Calculated properties

Crystal	System	Functional	Distance from central As to ligand S [angstrom]	θ<sub>min</sub>(S–As–S) [°]	Maximum S–As–S valence angle [°]
gaseous As(SH)3⁺	doublet, cation of: tris(sulfanyl)arsine	ωB97X-D3(BJ)	2.162	107	108